First-principles data

HfZr2MoN4 (P3m1), Nb_Hf center, 1 out of 4 / DFT-r2SCAN / ΔE_sub 0.85 eV
V3C (Cmcm), O_C center, 1 out of 6 / DFT-PBEsol / ΔE_sub -1.60 eV
La3GaO6 (Cmc2_1), H_O center (site 1 of 4), 1 out of 24 / DFT-r2SCAN / ΔE_sub 5.47 eV
Lu2C3N6 (R32), As substituting for N, 1 in 18 / vdW-DF2 (remark: doubtful: it includes the strain energy of another functional's geometry) / ΔE_sub 2.56 eV
TaPO5 (P4/nmm), As_P center, 1 out of 8 / r2SCAN+D3(BJ) / ΔE_sub 4.29 eV
Ir2ZnGa (Fm-3m), Sn_Ga center, 1 out of 8 / r2SCAN+SOC (remark: doubtful: it includes the strain energy of another functional's geometry) / ΔE_sub 0.73 eV
CdI2 (P-3m1), Te substituting for I (site 2 of 5), 1 in 30 / r2SCAN+D3(BJ) / ΔE_sub 2.07 eV
BaSrPt (F-43m), Pd substituting for Pt, 1 in 8 / GAM (remark: doubtful: this method may have relaxed the cell to another structure than the given one) / ΔE_sub 0.37 eV
Ru2Al3 (I4/mmm), Pt_Ru center, 1 out of 10 / r2SCAN+SOC / ΔE_sub -0.83 eV
ordered Pb3SnSe3.5Te0.5 (Pm), S_Se center (site 4 of 7), 1 out of 14 / vdW-DF3-opt2 (remark: doubtful: it includes the strain energy of another functional's geometry) / ΔE_sub -0.10 eV
Ga6P2As3Sb (Pm), Pb_Ga center (next to 1 As and 3 P), 1 out of 12 / SOGGA (remark: doubtful: it includes the strain energy of another functional's geometry) / ΔE_sub 1.65 eV
Sc2MoAl3 (R-3m), Nb_Sc center, 1 out of 16 / r2SCAN+D3(BJ)-ATM / ΔE_sub 0.67 eV